First-principles data

stibnite-type Bi₂S₃, under uniaxial strain of -2.4% in the [001] direction / HSE06+D3(BJ) / computed lowest direct band-gap energy E_dir 1.824 eV / strain-induced change in total energy 2.813 meV per atom / applied uniaxial stress (σ > 0 for tension) -1.602 GPa; vs expt.: Bi2S3 (Pnma): smallest direct gap = 1.7 eV (electrodeposited film)